Simulation summary

* CaMgBe2Te4 (calcium magnesium beryllium telluride) [I-4]: r2SCAN+rVV10 bulk elastic modulus 39 GPa
* Ti3O5(OH)2 [Cm], (110) surface: r²SCAN surface energy γ 0.64 J/m2
* LaCdSb2 (lanthanum cadmium antimonide) [P4/nmm]: r2SCAN+rVV10 V/N 27.7 A^3/atom
* LaPaB4C2 [R-3m], (10-14) surface plane: r²SCAN surface energy γ 1.65 J/m2
* Ti10O13 (titanium oxide) [C2/m]: r2SCAN+U theoretical band gap 0.54 eV
* BaSrBiInO6 [Pc], (001) surface plane: r²SCAN (remark: may be polar) surface energy γ 1.05 J/m2
* intermetallic ScTiAl4 [F-43m], (111) surface plane: r²SCAN surface energy γ 1.37 J/m2
* Zn2PdO4 [Cmmm]: HSE V/N 11.2 A^3/atom
* NiMn4O5 [I4/m], (001) surface: r2SCAN+U IP 4.26 eV
* intermetallic LiTiPt2 [Fm-3m], (221) surface plane: r²SCAN work function φ 4.10 eV
* Cs2NiAl4Si2 (cesium nickel aluminum silicide) [P-3m1]: r2SCAN+rVV10 magnetic moment 0.00 μB/atom
* AgV2O6 (silver vanadium oxide) [P-1]: r2SCAN+U+rVV10 largest atomic magnetic moment 0.43 μ_B, J_s 0.00 T, magnetic energy difference ΔE = E_other − E_FM (lowest-energy other order) -23 meV per magnetic atom